clean m-HfO₂(1̄11), recoil ejection of O from the surface, kick along the outward normal to the O atom, which has 2 O-Hf bonds to the surface and is outermost, 1.31 nm² cell at 0 K, one trajectory after a recoil of 10.97 eV | r2SCAN molecular dynamics | kinetic energy of the O along the normal (at 4.82 fs): 9.11 eV | kinetic energy of the O along the normal (at 10.41 fs): 6.00 eV | kinetic energy of the O along the normal (at 16.16 fs): 3.91 eV | kinetic energy of the O along the normal (at 24.59 fs): 2.72 eV | kinetic energy of the O along the normal (at 34.21 fs): 2.08 eV | kinetic energy of the O along the normal (at 44.91 fs): 1.63 eV